Simulation summary

Task: estimate the PBEsol result for CuAu-ordered GaAs0.5P0.5 (remark: doubtful: it includes the strain energy of another functional's geometry).
Answer: formation energy referenced to the F-43m phases of GaP and GaAs 7.794 meV atom⁻¹